Calculated properties

1. CH3NC(CH3)NCH(a) → CH3CNCH(a) + CH3N(a), CoSi2(110), Co/Si termination: harmonic transition-state theory on RPBE//rev-vdW-DF2 log₁₀ of the forward rate constant k_f (s⁻¹) at 200 °C 1.7, log₁₀ of the forward rate constant k_f (s⁻¹) at 300 °C 3.7, log₁₀ of the forward rate constant k_f (s⁻¹) at 400 °C 5.0, lg(k_rev/s⁻¹) at 300 °C, site-normalised, unit coverages -0.4
2. diamond(100)-(2×1):H, one H on each dimer atom, etch step H(g) → H (on its neighbour C), with the surface's C-C parted (the first reaction of H• near the C-C back bond of (*C)2(*CH)CH), 1.01 nm² slab cell: rev-vdW-DF2//r2SCAN+rVV10 (remark: r2SCAN+rVV10 missed its lab check on barriers; another bond may react more easily; semilocal DFT tends to lower or remove radicals' barriers) activation energy from the adsorbed state 1.39 eV, ΔE_TS (relative to the separated reactants) 1.29 eV, transition-state energy relative to the final state, E_TS − E_FS 0.71 eV, overall barrier (largest rise from any state to a later one) 1.39 eV
3. H incorporated interstitially just under the mixed Al–Ru termination of RuAl(110), energetically most favourable site up to 2.15 Å into the slab, at 1.3 H atoms per square nanometre: rev-vdW-DF2 perpendicular height of hydrogen measured from the outermost atoms of the clean surface -0.33 Å, minimum H–Ru interatomic distance 1.74 Å, minimum H–Al interatomic distance 1.82 Å, H Bader charge -0.59 e
4. homogeneous gas-phase protolytic reaction between WO2ClF and HF producing WO2F2 and HCl: transition-state theory with Eckart tunneling on PW6B95-D3(BJ)//ωB97X-D3(BJ) (remark: the same calculation in ωB97M-V missed its lab check on rates) decadic logarithm of the reaction rate constant in cm³ per molecule per second at 100 °C in the high-pressure limit -18.7, decadic logarithm of the reaction rate constant in cm³ per molecule per second at 200 °C in the high-pressure limit -17.6, decadic logarithm of the reaction rate constant in cm³ per molecule per second at 300 °C in the high-pressure limit -16.9, decadic logarithm of the reaction rate constant in cm³ per molecule per second at 400 °C in the high-pressure limit -16.4
5. silanol-terminated SiO2 (α-cristobalite, (101) face) with 4.9 single ≡Si–OH sites per nm², I atom (in I2Sb; bonded to Sb; one of 2 alike) of the adsorbed product of the step O-H* + SbI3 → O-SbI2* + HI, at a coverage of 0.61/nm²: r2SCAN ΔSCF on r2SCAN+rVV10 geometries (remark: its lab check passed, but had no case like this; the product may have lower forms; less sure, as electrons probably drifted into a level that the hole pulls down) I 3d5/2 binding energy (referenced to the vacuum level of the adsorbate-free surface, calibrated to one measured line) 625.42 eV
6. non-crystalline In–Ga–Zn oxide with [In]:[Ga]:[Zn] = 2:3:1, O atom (neighbours In at 2.09 Å (which has 5 O), In at 2.09 Å (5 O), Ga at 2.09 Å (6 O)), pristine, quenched model 4, 1 eV broadening, energies calibrated against the measured ZnO peak: r2SCAN with a full core hole (remark: such values missed their lab check; a learned potential made the glass) O K-edge absorption threshold (taken at a cross-section of 0.25 Mb) 531.16 eV, O K-edge XAS intensity-weighted average energy (IWAE, 528–548 eV) 538.28 eV, energy position of peak 1 of 5 in the O K-edge X-ray absorption near-edge structure 532.8 eV, energy of the 2nd of 5 peaks in the O K-edge XANES 534.8 eV, energy of the 3rd of 5 peaks in the O K-edge XAS spectrum 538.1 eV, oxygen K-edge absorption peak energy (4th of 5 peaks) 539.8 eV
7. single hydrogen atom at an oxygen vacancy site in amorphous In-Ga-Mg oxide, cation ratio In:Ga:Mg = 1:1:1, Fermi level at the CB minimum, reservoirs ½O2 and ½H2: HISS (remark: a learned potential made the glass; not checked against measurements; some of its traps are shallow in r2SCAN, and may ionise in a larger cell) std. dev. of formation energy over sites, q = -1 0.65 eV
8. polar orthorhombic Hf0.5Zr0.5O2 (No. 29) with 3.12% of the anions replaced by C and 3.12% of the O sites vacant to balance charge, zero stress, single Hf16Zr16C2O60 SQS, single domain, axis 1 ∥ long axis, axis 3 ∥ P (fluorite reference): HSE (remark: not checked against measurements) elastic stiffness C11 355 GPa, elastic stiffness C22 414 GPa, elastic stiffness C33 414 GPa, elastic stiffness C23 137 GPa, elastic stiffness C13 107 GPa, elastic stiffness C12 136 GPa
9. Ge(100)-(2×1) with one OH and one H coadsorbed on each dimer in a non-alternating arrangement along the row, surface Ge atom (bonded to 3 Ge, and to Cl of the adsorbate; 1.7 Å below the adsorbate-free surface's top heavy atom) beside reacted HCl (split into Cl (on Ge) and H2O (with OH from the slab, with no bond to the surface)), at a coverage of 0.78/nm²: HSE06 ΔSCF on r2SCAN+rVV10 geometries (remark: a 3p hole stands in for the 3d one; other products may be lower) Ge 3d5/2 binding energy (referenced to the vacuum level of the adsorbate-free surface, calibrated to one measured line) 34.63 eV, ΔE_B(Ge 3d5/2) relative to the substrate line 0.67 eV
10. single iron adatom at an A-type step, with its square microfacet, on Ir(111): transition-state theory on r2SCAN+rVV10 (remark: this method missed its lab check on barriers) step-edge diffusion hop rate per path along the lower side of the step at 25 °C 0.37 s⁻¹, step-edge diffusion hop rate per path along the lower side of the step at 100 °C 170 s⁻¹, step-edge diffusion hop rate per path along the lower side of the step at 250 °C 170000 s⁻¹, step-edge diffusion hop rate per path along the lower side of the step at 400 °C 8.3e+06 s⁻¹
11. TiSi (#62), cleavage fracture on (100) planes, FeB-type structure, axes b < c < a, with a stepped cut in a cell of 4.99 × 7.26 Å: r²SCAN (remark: not checked against measurements; r2SCAN probably overstates the clean faces' magnetism) relaxed work of separation W_sep for the lowest-energy structure found with r2SCAN (both surfaces combined) 4.75 J m-2
12. aqueous acid attack by H3O⁺ on cluster-modeled SiGe (SiH2(OH)-GeH3) with hydrolytic Si-Ge bond rupture, direct reaction in 1 M etchant without forming an adduct, 3 extra explicit solvent waters: LC-ωPBE-D3(BJ)/SMD//B3LYP-D4 (remark: this method missed its lab check; in ωB97M-V/SMD it lies below a neighboring minimum, so is no barrier from that side; probably too high, as the hydronium must stay beside the bond) Gibbs energy ΔG at 25 °C of transition state 2 (2 hydrogen transfers) referenced to infinitely separated reactants 122.3 kJ/mol
13. non-crystalline In–Ga–Zn oxide with [In]:[Ga]:[Zn] = 4:1:1, Ga atom (bonded to 5 O; to 4 O without the defect; 2.29 Å from the defect) at interstitial H (charge +1; as a hydroxyl; nearest metals Ga at 2.3 Å, Ga at 2.6 Å, In at 2.7 Å, Zn at 3.2 Å and In at 3.2 Å): r²SCAN (remark: not checked against measurements; a learned potential made the glass; without the cell's charged background, about 0.2 eV higher per unit of positive charge; with the core hole its sign may differ) initial-state Ga 1s core-level shift (CLS) from the mean Ga binding energy in the defect-free film -0.04 eV, ΔE_B(Ga 1s, initial state) with respect to the same site in the defect-free cell 0.17 eV
14. zinc blende Zn0.67Mg0.33O with Ca on 4.17% of the cation sites, stress-free, one quasi-random Zn30Mg16Ca2O48 cell: r2SCAN+rVV10 ECN(O) 3.9, average bond length of O 1.973 Å
15. Si2CN4 (#41), interstitial Ni atom: r2SCAN with HSE06 band edges (remark: a lower state may be missing; a charge may not be stable; the carriers may be the host's own) lowest stable defect charge state -3 e
16. amorphous silicon oxycarbide with 9% C and no H (modelled as Si42C10O64), reaction Si-C + H2S → Si-SH + H-C of one molecule with one Si-C bond, at one 1.94 Å bond picked for a low transition state, with the attacked Si bonded to 3 O and 1 C, and the leaving C to 4 Si at angles of 106°, 110° and 114° to the bond: r2SCAN on r2SCAN+rVV10 geometries (remark: the same calculation in r2SCAN+rVV10 missed its lab check on reaction energies; the glass is a bond-switching model) reaction energy relative to the gas-phase molecule and the pristine glass (negative = exothermic) 0.01 eV
17. Al3Zr (I4/mmm), free-standing 0.71 nm thick (110) film, D023 structure, 5 atomic layers, both faces Al-terminated, 300 K, current along [1-10]: PBEsol + non-self-consistent spin-orbit coupling on rescaled r2SCAN geometries (remark: not checked against measurements) G_ball/W 3.88 G₀/nm, area-normalized ballistic conductance 0.426 ×10¹⁵ S/m², per-area ballistic conductance ratio (G/A)/(G/A)_bulk 0.981, CRTA conductivity divided by the bulk value at identical τ 0.498
18. β-Ga2O3, P dopant on an O site, O site surrounded by 4 Ga atoms averaging 2.01 Å away, m_tot(q = +5) = 0 μB, m_tot(q = +4) = 1 μB: r²SCAN (remark: it has rearranged away from the named sites; the same atoms are lower as another defect; one charge is never the lowest (negative U); an unsure charge correction; from an extrapolated curve; such values missed their lab check) reorganization energy in charge state +4, from the optimized geometry of charge state +5 1.61 eV, S_HR in charge state +4, from the geometry of charge state +5 44
19. five-coordinate site of GaF3(01-12), reaction Ga(SCH3)2* + F* + CH3SH(g) → Ga(SCH3)3* + HF(g) at a top Ga atom (originally bonded to 5 F), 2.01 nm² slab cell: r2SCAN+rVV10 (remark: not checked against measurements; a state may be metastable) ligand-uptake reaction energy 0.84 eV
20. aqueous-phase reaction between NH2OH and SiH3(GeH3) forming GeH3(ONH2) and SiH4, non-ionized species at 1 mol·L⁻¹ in pure water, solvent not modeled explicitly: ωB97M-V/SMD//B3LYP-D4 (remark: checked against only a few measurements) reaction Gibbs energy Δ_rG at 25 °C -3.6 kJ/mol, ΔE_elec of reaction 1.9 kJ/mol
21. H transfer from NH3* to Me-amd* to form HMe-amd* and NH2* on Co(0001), HMe-amd: N,N'-dimethylacetamidine, Me-amd: N,N'-dimethylacetamidinate: harmonic transition-state theory on r2SCAN+rVV10//rev-vdW-DF2 (remark: the same calculation in rev-vdW-DF2 missed its lab check on barriers) log10 of the forward rate coefficient in s⁻¹ per surface site at 200 °C, for unit coverages of the reactants 1.5, log10 of the forward rate coefficient in s⁻¹ per surface site at 300 °C, for unit coverages of the reactants 3.2, log10 of the forward rate coefficient in s⁻¹ per surface site at 400 °C, for unit coverages of the reactants 4.3, lg(k_rev/s⁻¹) at 300 °C, site-normalised, unit coverages 7.4
22. bare WC(0001), ending in W, ordered monolayer of the phosphonic acid C8H19O3P (R-PO(OH)2 → RPO3H* + ½ H2, R = octyl), grafting density 3.9 molecules/nm², 2 per simulation cell: rev-vdW-DF2 (remark: not checked against measurements) reaction energy per molecule relative to the uncoated surface and gas-phase molecules (negative = favorable) -3.30 eV, reaction energy per unit area relative to the uncoated surface and gas-phase molecules (negative = favorable) -12.9 eV/nm², φ (uncoated substrate) 5.13 eV
23. θ-Al2O3 (C2/m), vacancy of O next to a vacancy of O, charge +1, spin 1/2, on the O site with 3 Al at a mean 1.83 Å and the O site with 3 Al at a mean 1.79 Å, about C1 symmetry, nucleus: O with 4 Al at 1.84 to 1.99 Å, 4.19 Å from the atom with the most spin: HSE (remark: this charge is never the stable one) isotropic ¹⁷O hyperfine constant A_iso -29.3 MHz, anisotropic ¹⁷O hyperfine coupling constant b (A∥ = a + 2b) -3.61 MHz, eQV_zz/h at the ¹⁷O nucleus -1.77 MHz, quadrupolar asymmetry parameter η_Q 0.70, integrated spin magnetization in the atom's Voronoi volume 0.029 electrons, l = 0 projected spin population in the atom's PAW sphere 0.003 electrons
24. GaN, complex of a Sc dopant on a Ga site and a N vacancy, most stable configuration of each charge state: DD-r2SCAN (remark: the spin is unsure; not checked against measurements) minimum principal component of the elastic dipole tensor, charge state -1, Fermi level at the valence band maximum (positive for expansion) 0.0 eV, middle eigenvalue of the elastic dipole tensor, charge state -1, E_F at the valence band maximum (positive for lattice expansion) 5.4 eV, largest principal elastic dipole component, q = -1, Fermi level referenced to and set at the VBM (positive sign for lattice dilation) 8.2 eV
25. In on Al's site near the interface of Al2O3 on As-terminated In0.5Ga0.5As(001), 0.2 Å into the amorphous Al2O3 from interface 1, the upper As-terminated (001) face of In0.5Ga0.5As against Al2O3, at a site bonded to 1 As + 4 O: HSE (remark: one site in one model) total spin moment in charge state 0 0.00 μ_B, shortest bond length of the In atom, to O, charge state 0 2.076 Å, IAO charge of the In atom, charge state 0 0.74 e
26. polar orthorhombic (Pca21) HfO2 with Y on 6.25% of the cation sites and compensating vacancies on 1.56% of the O sites, clamped to the polar phase's (001) plane at +3% biaxial strain, in its own lowest orientation, one quasi-random Hf30Y2O63 cell: GGA-PBEsol (remark: not checked against measurements) shortest cell edge in the pseudocubic setting 4.945 Å, middle pseudocubic lattice parameter 5.184 Å, longest pseudocubic lattice parameter 5.398 Å
27. amorphous InGaZnO4 with 6.9 OH per nm², band of the bend of OH bonded to Ga and In (mixed with the bend of NH bonded to C and Si; the lower in wavenumber of 2 such; one mode per cell) at the reacting site before the step O-SiH2(NHtBu)* + H2O → O-SiH2(OH)* + tBuNH2 (earlier: SiH2(NHtBu)2 binds at O-H and loses NHtBu as tBuNH2), 1.2 nm² cell: GGA-PBEsol (remark: not checked against measurements; one small patch, and a learned potential made the glass; rough, from few k-points) IR band intensity per simulation cell (sum over both field directions parallel to the surface) 100 km/mol
28. wz-AlN with a cation-site Fe concentration of 4.17%, zero stress, single Al46Fe2N48 SQS, lowest-energy unconstrained switching path found, 48 f.u. reversed: HSE06 on r2SCAN+rVV10 geometries theoretical band-gap energy (at the transition state) 3.56 eV
29. Si substituting for Ni at the coincidence interface of Si-terminated NiSi2(111) with N-terminated TiN(111), most stable site, one antisite atom per 0.88 nm², matched at 7:12 surface cells, rotated by 10.9°, TiN strained by -2.8% and -2.8%: r²SCAN (remark: an idealized interface, with no sites tried inside the TiN) nearest-neighbour Si-Si distance of the antisite atom 2.37 Å, distance from the Si antisite atom to the nearest N atom 2.97 Å, QTAIM charge of the Si antisite atom -0.18 e, volume of the Voronoi cell centered on the antisite Si atom 15.6 Å3
30. six-coordinate site of α-AlF3(01-12), reaction Al* + N2H4(g) → Al(N2H4)* at a top Al atom (originally bonded to 6 F), 1.92 nm² slab cell: RPBE//r2SCAN+rVV10 (remark: not checked against measurements; a state may be metastable) ligand-uptake reaction energy -1.47 eV
31. Ti diffusion along the Σ19 (331)[1-10] symmetric tilt grain boundary in fcc Al: RPBE (remark: the same calculation in r2SCAN missed its lab check) vacancy-mediated migration barrier of substitutional Ti on Al sites along [1-10], as an Ti–vacancy pair 1.02 eV, vacancy-mediated migration barrier of substitutional Ti on Al sites along [11-6], as an Ti–vacancy pair 1.16 eV, migration activation energy E_m of interstitial(cy) Ti parallel to [1-10] 0.77 eV, migration activation energy E_m of interstitial(cy) Ti parallel to [11-6] 1.11 eV
32. a-Al2O3 on a-InGaZn4O7, O atom (bonded to 2 Zn at 1.97 to 2.09 Å and 1 In at 2.18 Å; 3.8 Å from the defect's centre; 6.9 Å into the amorphous InGaZn4O7 from the interface) at N on O's site with added H (charge 0; 6.8 Å into the amorphous InGaZn4O7 from the interface) in a stack: PBEsol ΔSCF on HSE06 geometries (remark: atoms' shifts narrowly missed their lab check; one small model of the interface; includes a wider rearrangement of the stack) ΔE_B(O 1s) referenced to the average line position inside the a-InGaZn4O7 layer without the defect -0.60 eV, initial-state contribution to the O 1s core-level shift relative to the mean line position inside defect-free amorphous InGaZn4O7 -0.44 eV, core-hole relaxation contribution to the O 1s chemical shift vs. the defect-free a-InGaZn4O7 interior average -0.16 eV